Calculated properties

compound & symmetry & case & method & remark & initial-state chemical shift of the oxygen 1s binding energy for one atom 5.1 Å from the centre of the defect, referenced to the perfect lattice [eV] \\
\hline
monoclinic hafnia & P21/c & vacancy-tin pair (V(O)–Sn(Hf)), charge +2, on the O site with 3 Hf at 2.04 to 2.14 Å & r²SCAN & such values missed their lab check & 0.71 \\